Compound  System  Functional  Remark  Result
gas-phase ligand exchange Sc(Me-amd)Cp2 + AlCl3 → Sc(Me-amd)CpCl + AlCpCl2  Me-amd: N,N'-dimethylacetamidinate  collision-limit rate theory on ωB97M-V//ωB97X-D3(BJ)  not checked against measurements; no saddle was found, and the real rate may be far lower; the pair may be trapped as a complex  log10 of an upper bound on the reaction probability per collision (100 °C, high-pressure limit) -1.6; log10 of an upper bound on the reaction probability per collision (200 °C, high-pressure limit) -0.9; log10 of an upper bound on the reaction probability per collision (300 °C, high-pressure limit) -0.6; log10 of an upper bound on the reaction probability per collision (400 °C, high-pressure limit) -0.4
HfS2 (P-3m1) with V on 4.17% of the Hf sites (6.2×10²⁰ cm⁻³)  bulk layered crystal, periodic array of neutral dopants, at the undoped r2SCAN+rVV10 lattice, no spin-orbit coupling  LAK on r2SCAN+rVV10 geometries  not checked against measurements  share of the conduction band edge on V 12 %; spin splitting of the conduction band edge (minority minus majority) -0.101 eV